Computed values

compound & space group & system & method & remark & ²⁹Si a_iso [MHz] & A_dip(²⁹Si) (A∥ = A_iso + 2A_dip) [MHz] \\
\hline
Si-I & - & N_Si–Ge_Si complex, charge 0, spin 1/2, about C3v symmetry, nucleus: Si with 4 Si at 2.35 to 2.36 Å, 7.6 Å from the atom with the most spin, mean of 3 alike & DD-PBE0 on HSE06 geometries & sensitive to the k-mesh; the isotropic part lacks core polarization & -6.74 & -0.78 \\
4H-SiC & P63mc & B on C's site next to interstitial F, 4H polytype, charge +1, spin 1/2, on the quasi-cubic site of C, about Cs symmetry, nucleus: Si with 3 C at 1.84 to 1.87 Å and 1 B at 2.08 Å, 2.08 Å from the atom with the most spin & DD-PBE0 on HSE06 geometries & the isotropic part lacks core polarization & -30.0 & -27.8 \\
beta-Si3N4 & P6_3/m & O_N–Mg_Si complex, charge +1, spin 1, on the N site with 3 Si at a mean 1.74 Å, about C1 symmetry, nucleus: Si with 4 N at 1.71 to 1.74 Å, 4.12 Å from the atom with the most spin & HSE06 hybrid DFT & the isotropic part lacks core polarization & 13.3 & 0.24 \\
zinc-blende Si0.5Ge0.5 & F-43m & V_Ge, an ordered alloy, charge -3, spin 1/2, about C2v symmetry, nucleus: Si with 4 Ge at 2.41 to 2.46 Å, 4.39 Å from the atom with the most spin, mean of 2 alike & r2SCAN on HSE06 geometries & a lower, rearranged state exists; the state is in doubt; the isotropic part lacks core polarization & -44.2 & -5.13 \\
alpha-quartz SiO2 & P3_221 & C_O–C_O complex, charge -1, spin 1/2, about C1 symmetry, nucleus: Si with 3 O at 1.63 to 1.66 Å and 1 C at 1.81 Å, 1.81 Å from the atom with the most spin & PBEsol on HSE06 geometries & the isotropic part lacks core polarization & 8.52 & -4.72 \\
sinoite (Si2N2O) & - & O_N, charge 0, spin 1/2, about C1 symmetry, nucleus: Si with 1 O at 1.62 Å and 2 N at 1.75 Å, with the most spin & HSE06 hybrid DFT & this charge is never the stable one; the isotropic part lacks core polarization & -985 & -60.2 \\